- WMoSSe3 [Cm], sheet, 2 layers: PBE+D3(BJ) cleaving energy 0.55 J/m2
- ordered GaTe0.5Se0.5 [P63mc, No. 186], two-dimensional structure, 2 layers thick: PBE+D3(BJ) cleaving energy 0.32 J/m2
- 2H-niobium disulphide, two-dimensional structure, 4 layers thick: optB88-vdW cleaving energy 0.47 J/m2
- WSTe [P63mc, No. 186], two-dimensional structure, 3 layers thick: PBE+D3(BJ) cleaving energy 0.87 J/m2
- Bi5SbTe9 [Cm, No. 8], two-dimensional structure, 1 ML: r²SCAN+D3(BJ) cleaving energy 0.31 J/m2
- P-copper tungsten sulfide, two-dimensional structure, 3 layers thick: optB88-vdW cleaving energy 0.36 J/m2
- ordered W0.5Mo0.5O3 [Pmc21, No. 26], two-dimensional structure, 1 ML: rVV10 cleaving energy 0.45 J/m2
- GeSSe [P3m1, No. 156], two-dimensional structure, 3 layers thick: PET-OMat-S+D3(BJ) (machine-learned potential) cleaving energy 0.36 J/m2
- Hf2ZrS4Se2 [C2/m, No. 12], two-dimensional structure, 1 ML: r²SCAN+D3(BJ) cleaving energy 0.33 J/m2
- TaSTe [R3m], sheet, 4 layers: r²SCAN+D3(BJ) cleaving energy 0.48 J/m2
- CdZnCl4 [C2/m], sheet, 2 layers: PBE+D3(BJ) cleaving energy 0.21 J/m2
- ordered BiSbSe0.5Te2.5 [P2/m, No. 10], two-dimensional structure, 1 ML: PBE+D3(BJ) (remark: doubtful) cleaving energy 0.41 J/m2
- HfPt2SSe5 [Cm, No. 8], two-dimensional structure, 1 ML: PBE+D3(BJ) cleaving energy 0.48 J/m2
- ordered Hf0.5Zr0.5STe [Pm, No. 6], two-dimensional structure, 2 layers thick: PBE+D3(BJ) cleaving energy 0.46 J/m2
- BiSbSeTe2 [R3m, No. 160], two-dimensional structure, 2 layers thick: LDA cleaving energy 0.37 J/m2
- SbTaSe4 [Cm, No. 8], two-dimensional structure, 3 layers thick: PBE+D3(BJ) cleaving energy 0.46 J/m2